Calculated properties

C12H14ClN5O2S (P-1) by r2SCAN+rVV10 → mean Bader charge on carbon atoms 0.35 e, mean Bader charge on hydrogen atoms 0.22 e, mean Bader charge on oxygen atoms -1.19 e, mean Bader charge on nitrogen atoms -0.92 e, mean Bader charge on sulfur atoms -0.03 e, mean Bader charge on chlorine atoms -0.28 e
NaBa2IO6 (Fm-3m) by DFT (r2SCAN) → mean Bader charge on sodium atoms 0.88 e, mean Bader charge on barium atoms 1.62 e, mean Bader charge on iodine atoms 3.62 e, mean Bader charge on oxygen atoms -1.29 e
Cu3GeSe3S (Cm) by DFT (r2SCAN) → mean Bader charge on copper atoms 0.49 e, mean Bader charge on germanium atoms 1.03 e, mean Bader charge on selenium atoms -0.58 e, mean Bader charge on sulfur atoms -0.78 e
CaAg2PdF6 (C2/m) by DFT (r2SCAN) → mean Bader charge on silver atoms 0.77 e, mean Bader charge on calcium atoms 1.68 e, mean Bader charge on palladium atoms 1.10 e, mean Bader charge on fluorine atoms -0.72 e
VRhPt4 (Cmc21) by DFT (r2SCAN) → mean Bader charge on vanadium atoms 1.42 e, mean Bader charge on rhodium atoms -0.05 e, mean Bader charge on platinum atoms -0.34 e
SrCaO2 (R-3m) by DFT (r2SCAN) → mean Bader charge on strontium atoms 1.51 e, mean Bader charge on calcium atoms 1.54 e, mean Bader charge on oxygen atoms -1.53 e
Mg2CoRh5B2 (P4/mbm) by DFT (r2SCAN) → mean Bader charge on magnesium atoms 1.63 e, mean Bader charge on cobalt atoms 0.33 e, mean Bader charge on rhodium atoms -0.71 e, mean Bader charge on boron atoms -0.02 e
La2Hf2O7 (P21) by DFT (r2SCAN) → mean Bader charge on lanthanum atoms 2.18 e, mean Bader charge on hafnium atoms 2.67 e, mean Bader charge on oxygen atoms -1.39 e
ZrRh4Al3 (R-3m) by DFT (r2SCAN) → mean Bader charge on zirconium atoms 1.70 e, mean Bader charge on rhodium atoms -1.83 e, mean Bader charge on aluminum atoms 1.88 e
HoAgS2 (P43212) by DFT (r2SCAN) → mean Bader charge on silver atoms 0.40 e, mean Bader charge on holmium atoms 1.99 e, mean Bader charge on sulfur atoms -1.20 e
K2ScCrS4 (P2/m) by DFT (r2SCAN) → mean Bader charge on potassium atoms 0.79 e, mean Bader charge on scandium atoms 1.89 e, mean Bader charge on chromium atoms 1.44 e, mean Bader charge on sulfur atoms -1.23 e
K2GeTeS2 (C2/m) by r2SCAN+rVV10 → mean Bader charge on potassium atoms 0.82 e, mean Bader charge on germanium atoms 1.13 e, mean Bader charge on tellurium atoms -0.74 e, mean Bader charge on sulfur atoms -1.02 e